Simulation summary

Crystal; Symmetry; Functional; Distance to the next valence band [eV]
Au4Cs5Br; Immm; r2SCAN; 0.04